vdW-DF3-opt2 gives Y6As2P3Bi [C2, #5] (remark: doubtful: it includes the strain energy of another functional's geometry) an energy of mixing from Y6As5Bi and Y6P5Bi in the C2/m structure of 4.940 meV/atom.